| crystal | system | theory | remark | result |
|---|---|---|---|---|
| fluorinated monoclinic HfO2(-111) surface at a F coverage of 18.3 nm⁻² | ligand transfer F* + Htfac → tfac* + HF (tfac = trifluoroacetylacetonate), which hands tfac to a top Hf atom (originally bonded to 5 F and 3 O), cell area 1.31 nm² | r2SCAN+rVV10 | not checked against measurements; the starting site has a lower form; the surface is metastable, as it has a lower form | binding energy of the reactant on the surface before reaction (negative if bound) -1.11 eV; ΔE (separated reactants → separated products) -0.28 eV; reaction energy with products still adsorbed, relative to the separated reactants 0.47 eV |
| terbium-doped HfO2, antipolar orthorhombic phase (Pbca), 18.8% of cation sites doped, 4.69% of oxygen sites vacant as compensation | zero pressure, one Hf26Tb6O61 SQS | r2SCAN+rVV10 | not checked against measurements; a more distorted form of the stress-free antipolar phase is lower | smallest pseudocubic lattice constant 5.080 Å; second-longest pseudocubic lattice parameter 5.127 Å; pseudocubic long-axis length 5.253 Å |
| amorphous Ga-Zn oxide (Ga:Zn = 2:1) | O atom (bonded to 3 Ga; 3.51 Å from the defect) at interstitial H (charge +1; as a hydroxyl; nearest metals Ga at 2.3 Å, Ga at 2.4 Å, Ga at 2.6 Å, Zn at 2.6 Å and Zn at 3.0 Å) | LAK on r2SCAN geometries | such values missed their lab check; a learned potential made the glass | ¹⁷O C_Q 4.28 MHz |
| F⁻-induced Si–Si bond scission in the silicon model cluster SiH2(SiH3)–SiH3 in water | microsolvated by 4 extra waters, 1 mol/L etchant, associative route | DLPNO-CCSD(T)/CBS//B3LYP-D4 plus ωB97M-V/SMD solvation | this method missed its lab check | G_rel of the product complex (25 °C, reference: infinitely separated reactants) -18.8 kJ/mol |
| Si4O5N2 on Si(001) | added O atom (bonded to 2 Si at 1.64 to 1.68 Å with an angle of 147°; at the interface) at a Si dangling bond (backed by three Si, a model of the Pb1 centre) with added O (charge +1; 0.5 Å into the Si from the interface) in a stack | HSE06 | one small model of the interface | O IAO charge (ground state) -0.88 e |
| gaseous AlMe(OSiMe3) | name: methyl(trimethylsiloxo)aluminium | G0W0@ωB97X-D3(BJ)//ωB97X-D3(BJ) | not checked against measurements | electron binding energy of occupied level 13, numbered downward from the highest with degenerate levels taken together 22.8 eV; electron binding energy of occupied level 14, numbered downward from the highest with degenerate levels taken together 29.3 eV |
| polar orthorhombic (Pca21) Hf0.25Zr0.75O2 with Y on 6.25% of the cation sites and compensating vacancies on 1.56% of the O sites | stress-free, one quasi-random Zr23Hf7Y2O63 cell, uniform polarization reversal with oxygen crossing the cation planes, through Pbcm | r2SCAN | the same calculation in r2SCAN+rVV10 missed its lab check; real films switch at far lower fields | homogeneous-switching coercive field from the path's steepest slope, forward 16.8 MV/cm; E_c,int from the path's maximum slope, backward direction 16.2 MV/cm |
| the aqueous cleavage of the Si-O bond of Si(OH)3-OSi(OSiH3)3 (a cluster model of SiO2) by water | 3 further explicit waters, in pure water, associative path | PBE0-D3(BJ)/SMD//B3LYP-D4 | this method missed its lab check; the change with temperature is unreliable | log10 k (Eyring, per bond, k in s⁻¹, 80 °C, pure water) -0.3; log10 k (Eyring, per bond, k in s⁻¹, 160 °C, pure water) 0.3 |